Calculated properties

PBEsol run on O₂Sn₂Ti₅V in Amm2, at 9 GPa finished: volume = 13.6 Å³ per atom
PET-OMAD-S (machine-learned potential) run on MgPb₃Se₂Te₂ in Cmm2 finished: volume = 30.3 Å³ per atom
PBEsol run on C₃CaHf₉Mg₂ in P3̄m1 finished: volume = 18.6 Å³ per atom
r²SCAN run on Co₃Cu₄Pt in P2/m, -0.8% isotropic strain within the (001) plane finished: volume = 11.9 Å³ per atom